Simulation summary

PBEsol predicts that InScN2 [P3m1] (-2% biaxial strain in the (0001) plane) has a volume of 15 Å³ per atom.
PBE gives Ni5Cd4Ga [P4/m] a density of states within about 0.2 eV of the Fermi level of 0.585 states/eV per atom.
PBEsol predicts that TaCu3As2I2 [Cmm2] (-0.75% biaxial strain in the (010) plane) has a lattice constant a of 8.010 Å, a lattice constant b of 8.202 Å, a lattice constant c of 5.756 Å, a density of 6.808 g/cm³, a mean distance to the nearest neighbour of 2.442 Å and a shortest distance from Cu to its first shell of neighbours of 2.370 Å.
PBE gives TaGa3 [I4/mmm] a density of states within about 0.2 eV of the Fermi level of 0.213 states/eV per atom.
PBEsol gives Sc8O8STe3 [P4/mmm] a formation energy of -2.9 eV per atom.
PBE predicts that Ga3B3N5As [Cm] (+1.6% uniaxial strain along [100]) has an electron effective mass of 0.35 electron masses.
SCAN gives Ag4NaSb2 [R-3m] a calculated band gap of 0.0 eV.
PBEsol predicts that beta-niobium oxide phosphate [Pnma] (+2% uniaxial strain along [100]) has a calculated smallest direct gap of 2.359 eV.
PBE gives CrVO3 [R3] a density of 5.095 g/cm³, a mean distance to the nearest neighbour of 1.963 Å, a lattice constant a of 4.951 Å, a lattice constant c of 13.90 Å and a mean distance from the Cr site to its 6 nearest neighbours of 2.008 Å.
PET-OMat-S (machine-learned potential) gives AgRb2Sb [Cmcm] (+1.6% biaxial strain in the (100) plane) a volume of 41 Å³ per atom.
rVV10 gives SnWSe2Te2 [P3m1] a formation energy of -0.1 eV per atom.
PBEsol gives ruthenium oxide [P42/mnm] (-1% uniaxial strain along [001]) a mean transverse strain of 0.384 %.
r²SCAN+SOC gives Mo2P3F3 [Cmmm] (at 6 GPa) a density of states within about 0.2 eV of the Fermi level of 0.373 states/eV per atom.
MACE-MPA-0 (machine-learned potential) gives TiTaBa2O6 [P4/mmm] a formation energy of -3.2 eV per atom.
optB88-vdW predicts that GaAuTe2 [P3m1] has a density of states within about 0.2 eV of the Fermi level of 0.349 states/eV per atom.
PBEsol predicts that Mg3PAs [Cmme] (-1.2% uniaxial strain along [001]) has a longest distance from Mg to its first shell of neighbours of 2.673 Å and a mean transverse strain of 0.294 %.